compound & symmetry & case & functional & strain component in the direction normal to (0001) [%] \\
\hline
S$_2$Se$_2$VW & P3m1 & (0001) biaxial strain, ε = +1% & PBE+D3(BJ) & -0.376 \\
Co$_5$Y & P6/mmm & (0001) biaxial strain, ε = -0.5% & DFT-PBEsol & 0.397 \\
Ga$_7$InP$_8$ & P3m1 & (0001) biaxial strain, ε = +2% & DFT (LDA) & -0.762 \\
Hg$_2$SSe & P3m1 & (0001) biaxial strain, ε = -2% & DFT-PBE & 1.648 \\